At the harmonic transition-state theory on optB88-vdW//rev-vdW-DF2 level, the reaction HCHO* → CH2* + O* on Ir(111) precovered with 2.9 CH2CHCH2 per nm² (1.03 nm² cell) (remark: the same calculation in rev-vdW-DF2 missed its lab check on clean surfaces' barriers; any barrier to entering the layer is left out) shows a log10 of the reactive sticking probability at 300 °C, assuming no blocking by the layer of -4.6.
According to r2SCAN+rVV10, the etch step *Pd + *Cl → PdCl(g) (the Pd is an adatom, and takes Cl from the terrace) on Pd(111) with 1.0 Cl per nm² on its terrace (1.05 nm² cell) (remark: r2SCAN+rVV10's magnetism here may be an artefact; the saddle may be that of another motion) has a Bader charge of the reacting Cl atom at the transition state of -0.43 e.
At the ωB97M-V/SMD//B3LYP-D4 level, the aqueous cleavage of the Sc-O bond of Sc(OH)F(H2O)-OSc(OH)2(H2O) (a cluster model of Sc2O3) by water (3 further explicit waters, in pure water, hydrolysis) (remark: this method missed its lab check; includes the metal's uptake of water; the metal may hold too few waters; forms with a further bridge, which can be much lower, were left out) shows an E_elec(RC) rel. to isolated reactants of -145.1 kJ mol⁻¹ and a relative electronic energy of the Sc–O cleavage transition state (separated reactants as zero) of -104.0 kJ mol⁻¹.
At the PBEsol ΔSCF on r2SCAN geometries level, Ge on Zr's site next to Si on Zr's site in monoclinic ZrO2 in P21/c (charge -2, atom: Ge with 3 O at 1.89 to 2.32 Å, part of the defect) (remark: such values missed their lab check) shows a Ge 2p BE shift referenced to the germanium-on-zirconium defect with charge 0 of -1.52 eV.
At the rev-vdW-DF2//r2SCAN+rVV10 level, the reaction Si3H8(g) → SiH(SiH3)2* + H* (dissociative adsorption) at two neighbouring atoms of a step's edge (bare Si and bare Si) on 2×1-reconstructed Si(001) with unrebonded SB steps, otherwise H-terminated (surface supercell of 4.73 nm²) (remark: not checked against measurements; its electronic state is in doubt) shows an E_ads of the unreacted molecule (negative = bound) of -0.49 eV.
According to RPBE ΔSCF on r2SCAN+rVV10 geometries, an N atom (in C6H18HfN3; bonded to 2 C and Hf, and to Ta of the surface; one of 2 alike) of the adsorbed product of the step Hf(NMe2)4 → Hf(NMe2)3* + NMe2* on clean Ta(110) (areal coverage of 0.81 per square nanometer) (remark: not checked against measurements; the product may have lower forms) has a N 1s core-level shift relative to N bonded to 2 C and Hf in gas-phase Hf(NMe2)4 (adsorbate-free surface's work function added) of 0.47 eV.
According to PBEsol on HSE06 geometries, interstitial W in wurtzite GaN (charge +1, spin 1/2, about Cs symmetry, nucleus: W with 3 N at 1.81 to 2.16 Å and 4 Ga at 2.34 to 2.71 Å, part of the defect and with the most spin) (remark: transition-metal guests' couplings missed their lab check; much of the isotropic part may be the PAW potential's error; the PAW potential made test molecules' isotropic parts too large; the orbital term is left out, and may be large; the isotropic part lacks core polarization) has a ¹⁸³W Fermi contact coupling a_iso of -11.6 MHz.
At the r2SCAN ΔSCF on r2SCAN+rVV10 geometries level, a surface Ge atom (bonded to Si and 2 Ge, and to Hf of the adsorbate; 0.2 Å below the adsorbate-free surface's top heavy atom) beside intact adsorbed HfCp(NMe2)3 on buckled-dimer Si0.5Ge0.5(100)p(2×2) surface without adsorbates (areal coverage of 0.82 per square nanometer) (remark: its lab check passed, but had no case like this; one random arrangement of the alloy; partly dissociated, with a bond stretched by over 18%; a 3p hole stands in for the 3d one; at best metastable, as a reacted form is lower) shows a binding energy E_b of the germanium 3d5/2 level with respect to the vacuum level of the surface without adsorbates (calibrated to one measured line) of 33.51 eV, a Ge 3d5/2 binding energy shift relative to the substrate peak of -0.41 eV, a Ge 3d5/2 CLS in the initial-state approximation, relative to the substrate peak of -0.38 eV and a final-state term of ΔE_B(Ge 3d5/2) relative to the substrate peak of -0.03 eV.